DFT results

vdW-DF3-opt2 predicts that cubic ZrNbMoIr (F-43m, cubic) has a bulk modulus B0 of 218 GPa.

N12 predicts that triclinic ScPd4Au5 (P-1, triclinic) has a mean density of states in a window of roughly ±0.2 eV centred on EF of 0.318 states/eV per atom.

r²SCAN gives Cu substituting for W (12-fold site) in W (Pm-3n) (1 in 32) a mean density of states in a window of roughly ±0.4 eV centred on EF of 0.425 states/eV per atom.

GGA-PBEsol predicts that B_Fe× (site 1 of 3) in hexagonal Fe7B3 (P63mc, hexagonal) (40-atom simulation cell, Fe-rich chemical potentials) has a defect formation energy of 2.59 eV.

r²SCAN gives the (10-10) surface of Mo2CoNi2Si4 (P-3m1) (6.5 Å film) a mean nearest-neighbour distance of 2.318 Å, a slab thickness between the outermost nuclei of 5.589 Å and a minimum interatomic distance of 2.230 Å.

HSE06 gives the (10-10) surface of hexagonal FrMnBr3 (P63/mmc, hexagonal) (d_slab = 6.6 Å) (remark: not the ground state) an ionization potential (IP) of 5.87 eV.

LDA predicts that the (100) surface of tetragonal Ir2Rh (I4/mmm, tetragonal) (d_slab = 4.0 Å) has a surface formation energy of 3.78 J m-2.

MACE-MPA-0 (machine-learned potential) gives Sb_Sn (10-fold site) in rhombohedral Pd2AgSn4 (R-3m, rhombohedral) (substituted fraction x = 1/16) a substitutional energy of 0.15 eV.

optPBE-vdW predicts that a neutral Zn vacancy (6-fold site) in LaTi2Zn9 (C2/m) (36-atom cell) has a mean density of states in a window of roughly ±0.4 eV centred on EF of 0.608 states/eV per atom, a near-EF spin polarization of -8.82 %, a total spin moment per cell of 7.57 μB and a maximum atom-resolved spin moment of 0.865 μB.

TM predicts that Mo_Ru in cubic RuCuAl (F-43m, cubic) (6.25% Mo substitution) has a maximum atom-resolved spin moment of 0.808 μB.

PBE0@PBE gives Se_Br in demicheleite-(Br) (BiSBr) (substituted fraction x = 1/8) (remark: doubtful) a calculated maximum gap around the Fermi energy of 1.634 eV. In experiments on undoped BiSBr (Pnma), the optical gap is 1.96 eV (optical absorption).

vdW-DF-cx gives monoclinic Ba2MoW5Se6 (Pm, monoclinic) (remark: doubtful: it includes the strain energy of another functional's geometry) a formation enthalpy of -0.69 eV atom⁻¹.